S2SeZn3 (space group Imm2) by PET-OMat-S (machine-learned potential) → bulk modulus B0 64 GPa
BrCuHLi (space group R3m) by GGA-PBE → bulk modulus B0 28 GPa